formula, symmetry, method, energy relative to the I-42m order [meV/atom], hole mass (harmonic mean over directions) [m_e]
LaBiAl2O6, "P4_2/mcm, No. 132", PBE, 2.524, 1.163